ordered Ba$_{0.5}$Sr$_{0.5}$ZrO$_{3}$ [Imm2, no. 44] was studied in vdW-DF-cx, where its energy of mixing ΔE$_{mix}$ (reference states: SrZrO$_{3}$ and BaZrO$_{3}$, both in space group Imma) equals 10.26 meV/atom.